Task: estimate the HSE06 result for Pt(i) in amorphous TiO (atomic ratio Ti:O = 33.3:66.7) (site-to-site average) (remark: this method failed its lab check; a learned potential made the glass).
Answer: ε(1+/0) − Ev 2.69 eV, Ec − ε(1+/0) 1.55 eV, ε(4+/2+) − Ev 1.62 eV, Ec − ε(4+/2+) 2.62 eV, ε(2+/0) − Ev 3.06 eV and Ec − ε(2+/0) 1.18 eV

Q: What does r2SCAN with spin–orbit coupling give for CoS in P63/m?
A: The magnetocrystalline anisotropy energy per unit volume is 0.43 MJ/m³ and the E_MAE is 0.10 meV per magnetic atom.

Task: estimate the r2SCAN with spin–orbit coupling result for CaFeF5 in P21/c.
Answer: magnetocrystalline anisotropy energy per unit volume 0.0038 MJ/m³ and E_MAE 0.0024 meV per magnetic atom

Task: estimate the r2SCAN result for K2HgF6 in #164.
Answer: modulus of the mercury nuclear quadrupole coupling e²Qq/h 63.2 MHz and highest nuclear quadrupole resonance frequency of mercury 31.6 MHz

Q: What does r2SCAN with HSE06 band edges give for Ti on Nb's site in Sr2AlNbO6 in Fm-3m (in the growth that favours it most)?
A: The formation energy at the VBM for charge state 0 is 1.08 eV and the formation energy at the VBM for charge state -1 is 1.85 eV.

Task: estimate the GW (G0W0@HSE06) result for SnAs4Te7 in #164.
Answer: computed band gap Eg 0.41 eV

Task: estimate the r2SCAN result for UFe5Si3 in #123.
Answer: absolute value of the spin moment μS at the U site (SOC included) 2.13 μB and total spin magnetic moment with spin-orbit coupling 8.31 μB per formula unit

Q: What does r2SCAN with spin–orbit coupling give for TiCrSi in #129?
A: The magnetocrystalline anisotropy energy per unit volume is 0.047 MJ/m³ and the E_MAE is 0.013 meV per magnetic atom.

Task: estimate the r2SCAN result for the 193Ir Mössbauer effect in Rh3Ir2Pt4 in #12.
Answer: ΔEQ(Ir) -0.07 mm/s, EFG Vzz (Ir) -0.44 ×10²¹ V/m² and EFG asymmetry parameter η at the Ir site 0.34

Task: estimate the HSE06 result for interstitial N in zinc-blende GeSi in F-43m.
Answer: ε(1+/0) − Ev 0.41 eV, Ec − ε(1+/0) 0.69 eV, ε(0/1-) − Ev 0.62 eV and Ec − ε(0/1-) 0.48 eV

Task: estimate the r2SCAN result for AgGeSiP3 in #8.
Answer: square root of the a-axis mean-square displacement of Ag at 298 K 0.106 angstrom, r.m.s. amplitude of vibration of silver parallel to the b axis at 298 K 0.138 angstrom, rms displacement of Ag along c at 298 K 0.107 angstrom, square root of the a-axis mean-square displacement of Ge at 298 K 0.083 angstrom, r.m.s. amplitude of vibration of germanium parallel to the b axis at 298 K 0.086 angstrom and rms displacement of Ge along c at 298 K 0.086 angstrom

Task: estimate the r2SCAN+rVV10 result for single-layer ZrSe2/AuAl2(111).
Answer: ΔE_vac on adding the sheet 0.704 eV

Q: What does r2SCAN give for Ta–Nb–Al glass (59 at.% Ta, 23 at.% Nb and 18 at.% Al) (remark: a learned potential made the glass)?
A: The elastic modulus is 131.473 GPa.

Q: What does r2SCAN with spin–orbit coupling give for Fe4NiRh3 in I4/mmm?
A: The magnetocrystalline anisotropy energy per unit volume is 0.33 MJ/m³, the E_MAE is 0.043 meV per magnetic atom, the μ₀H_K is 0.45 T, the dimensionless magnetic hardness (κ) is 0.34 and the theoretical maximum energy product is 507 kJ/m³.

Q: What does r2SCAN+U shifted to the HSE06 gap give for EuCrGeO5 in #55?
A: The n at 589 nm is 1.92.

Task: estimate the r2SCAN result for Sr2Ir2O7 in #227.
Answer: Weiss temperature θW 15 K

Task: estimate the HSE06 with spin–orbit coupling result for electrons as charge carriers in Hg2GeSiAs4 in #82.
Answer: 600 K Seebeck coefficient when doped to 1e+18 carriers per cubic centimeter -117 μV K⁻¹ and 600 K Seebeck coefficient when doped to 1e+19 carriers per cubic centimeter -60 μV K⁻¹

Q: What does r2SCAN give for orthorhombic iron tetraboride?
A: The Curie temperature (Tc) is 18 K, the mean-field ordering temperature is 19 K, the Weiss temperature θW is 19 K and the spin-wave bandwidth is 80 meV.

Task: estimate the r2SCAN with HSE06 band edges result for N(i) in cation-ordered wurtzite Zn3WN4 (host decomposition products as atomic reservoirs) (remark: further charges may be stable).
Answer: formation energy at the VBM for charge state +3 1.51 eV

Q: What does r2SCAN with spin–orbit coupling give for Mn2CrTe6 in P-31m?
A: The magnetocrystalline anisotropy energy per unit volume is 0.48 MJ/m³.

Task: estimate the r2SCAN result for Zr3PdPt2Zn2Al in #38.
Answer: EFG Vzz (Al) -0.53 ×10²¹ V/m²

Q: What does r2SCAN with HSE06 band edges give for Pr(Ba) in cubic double perovskite barium magnesium tungstate (at the chemical potential limit most favorable to the defect) (remark: further charges may be stable)?
A: The formation energy at the VBM for charge state +1 is -3.07 eV and the formation energy at the VBM for charge state 0 is 0.57 eV.

Task: estimate the r2SCAN result for CeIr3B2 in #191.
Answer: EFG Vzz (Ir) 7.22 ×10²¹ V/m², EFG asymmetry parameter η at the Ir site 0.85, modulus of the iridium nuclear quadrupole coupling e²Qq/h 143 MHz, highest nuclear quadrupole resonance frequency of iridium 79.3 MHz and EFG Vzz (B) -0.08 ×10²¹ V/m²

Task: estimate the r2SCAN+rVV10 result for Ba4IrSe in C2/m.
Answer: EFG Vzz (Ir) 12.2 ×10²¹ V/m², EFG asymmetry parameter η at the Ir site 0.31, modulus of the iridium nuclear quadrupole coupling e²Qq/h 241 MHz and highest nuclear quadrupole resonance frequency of iridium 122 MHz